DFT results

| Crystal | Symmetry | Method | Result | observed |
|---|---|---|---|---|
| LiCe₃P₄O₁₆ | P1 | r2SCAN+U | formation energy -3.08 eV/atom | - |
| BaTlPS₄ | P2₁/m | r2SCAN+rVV10 | electrons per atom (filled shells, Tl 6s) 1.9; band centre from the valence band top (filled shells, Tl 6s) -3.66 eV; electrons per atom (filled shells, Tl 6p) 0.9; electrons per atom (filled shells, Ba 5p) 6.0; band centre from the valence band top (filled shells, Ba 5p) -11.83 eV; electrons per atom (filled shells, P 3p) 2.8 | - |
| lithium lead scandium oxide (LiPbScO₄) | Imma | r2SCAN + spin-orbit coupling | valence spin splitting 0.00 meV; valence spin splitting coefficient α 0.00 eV Å; conduction spin splitting 0.00 meV; conduction spin splitting coefficient α 0.00 eV Å | - |
| calcium lanthanum rhodium arsenide (CaLaRh₅As₂) | P4/mmm | r2SCAN | resistivity times mean free path along worst axis 24.1 ×10⁻¹⁶ Ω m² | - |
| aluminum vanadium oxide (AlV₂O₄) | I4₁/amd | r2SCAN+U | electrons per atom (filled shells, Al 3p) 0.7; band centre from the Fermi level (filled shells, Al 3p) -6.75 eV; electrons per atom (filled shells, V 3d) 3.3; band centre from the Fermi level (filled shells, V 3d) -2.41 eV; electrons per atom (filled shells, O 2p) 5.1; band centre from the Fermi level (filled shells, O 2p) -5.61 eV | - |
| titanium sulfide (Ti₃S₄) | C2/m | r2SCAN | electrons per atom (filled shells, Ti 3d) 2.8; band centre from the Fermi level (filled shells, Ti 3d) -2.81 eV; electrons per atom (filled shells, S 3p) 4.6; band centre from the Fermi level (filled shells, S 3p) -4.48 eV | - |
| monazite CePO₄ | - | r2SCAN+U shifted to the HSE06 gap | refractive index at 589 nm (along b) 1.74; refractive index at 589 nm (nearly perpendicular to the ab plane) 1.74; refractive index at 589 nm (at 5° from a) 1.77 | refractive index = 1.795 (monazite, at 589 nm) |
| Y₆GeTe₂S₃ | C2/m | r2SCAN | volume 24.6 Å³/atom | - |